compound	system	method	remark	pKa at 25 °C
aqueous deprotonation with ligand loss [Pb(C2H4NO2)(H2O)3]⁺ → [Pb(C2H4NO2)(OH)(H2O)] + H2O + H⁺	ligand, in any protonation state: glycinate	DLPNO-CCSD(T)/CBS//B3LYP-D4 plus ωB97M-V/SMD solvation with no outer waters and a literature proton hydration energy	the same calculation in ωB97M-V/SMD missed its lab check; the method's mean absolute error on like measurements is 4.4 log units	7.4
aqueous equilibrium [As(C2H4NO2)(OH)5]⁻ ⇌ [AsO3(C2H4NO2)]²⁻ + 2 H2O + H⁺	ligand, in any protonation state: glycinate	PBE0-D3(BJ)/SMD//B3LYP-D4 with 12 explicit outer waters	the same calculation in ωB97M-V/SMD missed its lab check; the method's mean absolute error on like measurements is 2.2 log units	4.5
the aqueous equilibrium [Ti(C3H3O4)2(OH)2(H2O)] ⇌ [Ti(C3H2O4)2(OH)(H2O)]⁻ + H2O + H⁺	ligand, in any protonation state: malonate	PBE0-D3(BJ)/SMD//B3LYP-D4 with 12 explicit outer waters	the same calculation in ωB97M-V/SMD missed its lab check; the method's mean absolute error on like measurements is 2.2 log units	-2.7
aqueous equilibrium [Cu(C10H13N2O8)(H2O)]²⁻ ⇌ [Cu(C10H12N2O8)(H2O)]³⁻ + H⁺	ligand, in any protonation state: ethylenediaminetetraacetate	r2SCAN-D4/SMD//B3LYP-D4 with no outer waters and a literature proton hydration energy	the same calculation in ωB97M-V/SMD missed its lab check; the method's mean absolute error on like measurements is 4.0 log units	12.2
aqueous deprotonation with ligand loss [Y(C2H6O7P2)(H2O)7]⁺ → [Y(C2H5O7P2)(H2O)6] + H2O + H⁺	ligand, in any protonation state: 1-hydroxyethane-1,1-diphosphonate	LC-ωPBE-D3(BJ)/SMD//B3LYP-D4 with no outer waters and a literature proton hydration energy	the same calculation in ωB97M-V/SMD missed its lab check; the method's mean absolute error on like measurements is 4.1 log units	4.1
H⁺ release from [Hg(C3H4N2)(H2O)5]²⁺ yielding [Hg(C3H4N2)(OH)(H2O)]⁺ + 3 H2O in water	ligand, in any protonation state: pyrazole	LC-ωPBE-D3(BJ)/SMD//B3LYP-D4 with no outer waters and a literature proton hydration energy	the same calculation in ωB97M-V/SMD missed its lab check; the method's mean absolute error on like measurements is 4.1 log units	-4.4
[Au(C2H7NO)(H2O)]⁺(aq) = [Au(C2H7NO)(OH)](aq) + H⁺(aq)	ligand, in any protonation state: ethanolamine	LC-ωPBE-D3(BJ)/SMD//B3LYP-D4 with no outer waters and a literature proton hydration energy	the same calculation in ωB97M-V/SMD missed its lab check; the method's mean absolute error on like measurements is 4.1 log units	6.1
aqueous equilibrium [Ce(C6H4O2)2(H2O)4]⁻ ⇌ [Ce(C6H4O2)2(OH)(H2O)]²⁻ + 2 H2O + H⁺	ligand, in any protonation state: catecholate	r2SCAN-D4/SMD//B3LYP-D4 with 12 explicit outer waters	the same calculation in ωB97M-V/SMD missed its lab check; the method's mean absolute error on like measurements is 2.6 log units; Ce's f orbital was held fixed, which can move it by several kJ/mol	11.1
[Y(C4H4O6)(H2O)5]⁺(aq) = [Y(C4H3O6)(H2O)5](aq) + H⁺(aq)	ligand, in any protonation state: L-tartrate	PBE0-D3(BJ)/SMD//B3LYP-D4 with 12 explicit outer waters	the same calculation in ωB97M-V/SMD missed its lab check; the method's mean absolute error on like measurements is 2.2 log units	6.6